DFT results

Compound	Case	Functional	Electron affinity [eV]
Bi$_{2}$Se$_{3}$ (bismuth triselenide)	sheet	GGA-PBE	5.11
WMoS$_{4}$	sheet, using the WMoSe$_{4}$ cell parameters	GGA-PBEsol	4.81